Calculated properties

Y5Pd2Cu2 [I4/mmm] was studied in r²SCAN, where its ρ_calc equals 6.45 g/cm³, its energy above the convex hull of competing phases equals 49 meV atom⁻¹, its cohesion energy equals 4.55 eV atom⁻¹ and its N(E_F) equals 0.61 per eV per atom. Within r2SCAN+rVV10, La3NTe [Pnma] is found to have a ρ_calc of 6.98 g/cm³, an energy above the convex hull of competing phases of 88 meV atom⁻¹, a cohesion energy of 5.31 eV atom⁻¹ and a N(E_F) of 0.84 per eV per atom. Within r2SCAN+rVV10, Cs2HgSiTe4 [P-1] is found to have a ρ_calc of 5.15 g/cm³ and a cohesion energy of 2.82 eV atom⁻¹. Mg3Pd2 [P4/mbm] was studied in r²SCAN, where its ρ_calc equals 5.42 g/cm³, its energy above the convex hull of competing phases equals 52 meV atom⁻¹, its cohesion energy equals 3.22 eV atom⁻¹ and its N(E_F) equals 0.41 per eV per atom. Within r2SCAN+rVV10, CsWNSe2 [Pbcm] is found to have a ρ_calc of 5.55 g/cm³, an energy above the convex hull of competing phases of 74 meV atom⁻¹ and a cohesion energy of 4.68 eV atom⁻¹. Cu6Cd6Al6GeS17 [Cm] was studied in r2SCANh, where its ρ_calc equals 4.09 g/cm³. Dy5Zr3Ir2Al2 [F-43m] was studied in r²SCAN, where its ρ_calc equals 8.93 g/cm³ and its N(E_F) equals 0.52 per eV per atom. Within r²SCAN, KScZr2O2N2 [P63mc] is found to have a ρ_calc of 5.25 g/cm³, a cohesion energy of 6.39 eV atom⁻¹ and a N(E_F) of 0.017 per eV per atom. KW19N30 [P-6] was studied in r²SCAN, where its ρ_calc equals 11.22 g/cm³, its energy above the convex hull of competing phases equals 70 meV atom⁻¹, its cohesion energy equals 6.41 eV atom⁻¹ and its N(E_F) equals 0.18 per eV per atom. Li2ScSiN3 [C2/m] was studied in r²SCAN, where its ρ_calc equals 3.02 g/cm³ and its cohesion energy equals 4.97 eV atom⁻¹. Sr2Ir2Zn [P-3m1] was studied in r2SCAN+rVV10, where its ρ_calc equals 6.92 g/cm³, its energy above the convex hull of competing phases equals 115 meV atom⁻¹, its cohesion energy equals 4.37 eV atom⁻¹ and its N(E_F) equals 0.67 per eV per atom. Within r²SCAN, Pd8CuAg5Hg2 [P4/mmm] is found to have a ρ_calc of 11.96 g/cm³, an energy above the convex hull of competing phases of 18 meV atom⁻¹, a cohesion energy of 3.37 eV atom⁻¹ and a N(E_F) of 0.21 per eV per atom. Within r²SCAN, Hg5CdZn2S8 [P-42m] is found to have a ρ_calc of 6.46 g/cm³, an energy above the convex hull of competing phases of 27 meV atom⁻¹ and a cohesion energy of 2.34 eV atom⁻¹. BaCaBe4N4 [P4/nbm] was studied in r²SCAN, where its ρ_calc equals 3.77 g/cm³, its energy above the convex hull of competing phases equals -3 meV atom⁻¹ and its cohesion energy equals 5.06 eV atom⁻¹. Os2HfSi [Fm-3m] was studied in r²SCAN, where its ρ_calc equals 16.43 g/cm³, its energy above the convex hull of competing phases equals 161 meV atom⁻¹ and its cohesion energy equals 7.34 eV atom⁻¹. Rh2TiAl [I4/mmm] was studied in r²SCAN, where its ρ_calc equals 8.31 g/cm³, its energy above the convex hull of competing phases equals -62 meV atom⁻¹, its cohesion energy equals 5.87 eV atom⁻¹ and its N(E_F) equals 0.31 per eV per atom. Within r²SCAN, HfPd2 [I4/mmm] is found to have a ρ_calc of 12.87 g/cm³, an energy above the convex hull of competing phases of 9 meV atom⁻¹, a cohesion energy of 5.67 eV atom⁻¹ and a N(E_F) of 0.58 per eV per atom. RbMnN2 [Cmce] was studied in r²SCAN, where its ρ_calc equals 4.11 g/cm³, its energy above the convex hull of competing phases equals 6 meV atom⁻¹, its cohesion energy equals 3.75 eV atom⁻¹ and its N(E_F) equals 0.20 per eV per atom. Nb3MoMnBeSi2 [C2/m] was studied in r²SCAN, where its ρ_calc equals 7.14 g/cm³, its energy above the convex hull of competing phases equals 72 meV atom⁻¹, its cohesion energy equals 5.64 eV atom⁻¹ and its N(E_F) equals 0.40 per eV per atom. Within r²SCAN, CaMg3(TeO3)4 [P-1] is found to have a ρ_calc of 5.26 g/cm³, an energy above the convex hull of competing phases of 66 meV atom⁻¹ and a cohesion energy of 4.42 eV atom⁻¹. Ni5B4 [P21/m] was studied in revTPSS, where its ρ_calc equals 7.70 g/cm³ and its N(E_F) equals 0.41 per eV per atom. Li2VCl6 [R-3] was studied in r2SCAN+rVV10, where its ρ_calc equals 2.50 g/cm³, its energy above the convex hull of competing phases equals 0 meV atom⁻¹ and its cohesion energy equals 3.54 eV atom⁻¹. AgVO2(OH)2 [C2/c] was studied in r2SCAN+rVV10, where its ρ_calc equals 4.45 g/cm³, its energy above the convex hull of competing phases equals 84 meV atom⁻¹ and its cohesion energy equals 4.51 eV atom⁻¹. MgPt5Si [P4/mmm] was studied in r²SCAN, where its ρ_calc equals 15.86 g/cm³, its energy above the convex hull of competing phases equals 11 meV atom⁻¹, its cohesion energy equals 5.66 eV atom⁻¹ and its N(E_F) equals 0.60 per eV per atom.